Simulation summary

Mg2PbCu2In2 in C2/m / DFT-PBEsol (remark: doubtful: the cell and its end members may not have kept one structure) / Mg₃Cu₂In₂–Pb₃Cu₂In₂ mixing energy (Cmmm endmembers as reference) -19.49 meV per atom